First-principles data

When Cu2Sc2O5 (Pna2_1, no. 33) is calculated with DFT-r2SCAN, the electron effective mass me* along the b direction is 4.2 m₀ and the effective electron mass in the a direction is 10 m₀. When K2Cu2PdBr6 (C2/m) is calculated with r2SCAN+rVV10, the electron effective mass me* along the b direction is 1.0 m₀ and the conduction-band effective mass along c is 3.1 m₀. We ran r2SCAN+rVV10 on USnBr6 (P-1, no. 2) and found that its electron effective mass me* at 4° from a is 40 m₀. When SrHg2Br6 (C2/m) is calculated with r2SCAN+rVV10, the electron effective mass me* at 7° from the (001) normal is 0.47 m₀ and the electron effective mass perpendicular to that direction is 0.26 m₀. We ran DFT-r2SCAN on Ag3IF2 (C2/m, no. 12) and found that its me* (5° from [10−1]) is 0.27 m₀, its electron effective mass me* along the b direction is 0.30 m₀ and its electron effective mass me* at 25° from the (001) normal is 0.35 m₀. When CsPaOS2 (P21/m) is calculated with r2SCAN+rVV10, the electron effective mass me* along the b direction is 17 m₀ and the electron effective mass in a direction tilted 6 degrees from the c axis is 31 m₀. When MgGa2TeS6 (C2/c, no. 15) is calculated with DFT-r2SCAN, the electron effective mass me* along the b direction is 0.58 m₀, the me* (7° from [10−1]) is 0.71 m₀ and the me* (27° from [101]) is 2.9 m₀. We ran r2SCAN+U on GdV2O4 (C2, no. 5) and found that its effective electron mass in the a direction is 4.7 m₀, its electron effective mass me* along the b direction is 7.8 m₀ and its me* (⊥ ab) is 28 m₀. We ran DFT-r2SCAN on Sn(SeO3)2 (P2_1/c, no. 14) and found that its mn* at 17° to the bc-plane normal is 0.61 m₀, its electron effective mass me* along the b direction is 1.0 m₀ and its electron effective mass in a direction tilted 17 degrees from the c axis is 2.3 m₀. When K3MoO(SH)S3 (Pmn21) is calculated with r2SCAN+rVV10, the electron effective mass me* along the b direction is 1.7 m₀, the conduction-band effective mass along c is 3.3 m₀ and the effective electron mass in the a direction is 5.3 m₀. When K2Nd2IrO7 (R-3c, no. 167) is calculated with DFT-r2SCAN, the conduction-band effective mass parallel to the ab plane is 3.7 m₀ and the conduction-band effective mass along c is 24 m₀. When RbSbClF3 (P-1, no. 2) is calculated with DFT-r2SCAN, the electron effective mass me* at 13° from a is 0.78 m₀, the me* at 13° from the (010) plane normal is 1.2 m₀ and the electron effective mass in a direction tilted 16 degrees from the c axis is 2.3 m₀.